- gaseous S(O)H, name: hydridooxosulfur: B2GP-PLYP-D3(BJ)//ωB97X-D3(BJ) adiabatic electron affinity (EA_a) 1.20 eV
- gaseous HfEt(NMe2)2, name: bis(dimethylamido)(ethyl)hafnium: r²SCAN-D4//ωB97X-D3(BJ) (remark: not checked against measurements; more diffuse functions might bind the anion more) adiabatic electron affinity (EA_a) 0.14 eV, vertical photodetachment energy of the anion 0.16 eV
- gaseous ZnMe(NMe2), name: (dimethylamido)(methyl)zinc: CCSD(T)//ωB97X-D3(BJ) (remark: not checked against measurements; the ion is at best metastable) adiabatic electron affinity (EA_a) -0.33 eV, vertical photodetachment energy of the anion 0.61 eV
- gaseous Zr(OtBu)4, name: tetrakis(tert-butoxo)zirconium: B2GP-PLYP-D3(BJ)//ωB97X-D3(BJ) (remark: not checked against measurements; the ion is at best metastable) adiabatic electron affinity (EA_a) -0.56 eV, vertical photodetachment energy of the anion 1.16 eV
- gaseous SnH(tBu), name: (tert-butyl)hydridotin: ωB97M-V//ωB97X-D3(BJ) (remark: not checked against measurements) adiabatic electron affinity (EA_a) 1.08 eV
- gaseous IrCp(CO)(SMe2), name: carbonyl(cyclopentadienyl)(dimethyl sulfide)iridium: r²SCAN-D4//ωB97X-D3(BJ) (remark: not checked against measurements; the ion is at best metastable; a dipole-bound anion wouldn't show in this basis) AEA (anion consists of loosely bound fragments) -0.11 eV
- gaseous ZrCl2(NHtBu), name: (tert-butylamido)dichlorozirconium: ωB97M-V//ωB97X-D3(BJ) (remark: not checked against measurements) adiabatic electron affinity (EA_a) 0.86 eV
- gaseous SiH2(PMe3), name: dihydrido(trimethylphosphine)silicon: ωB97M-V//ωB97X-D3(BJ) (remark: not checked against measurements; the ion is at best metastable; a dipole-bound anion wouldn't show in this basis) AEA (anion consists of loosely bound fragments) -0.38 eV